Calculated properties

- diffusion of N atoms along the Σ5 (310) symmetric tilt grain boundary ([001] tilt axis) in bcc Ta: RPBE (remark: the same calculation in r2SCAN missed its lab check) interstitial N migration energy along [001] 1.20 eV, interstitial N migration energy along [1-30] 1.20 eV
- cubic Y2O3 in Ia-3, Hf on Y's site, on the Y site with 6 O neighbours at a mean 2.28 Å, net spin 1 μB at charge 0 and 0 μB at charge -1, in a metastable form at charge 0: r2SCAN meta-GGA (remark: such barriers missed their lab check, and real ones can be far lower) electron capture barrier E_b (classical, CCD, initial charge state q = 0) 0.23 eV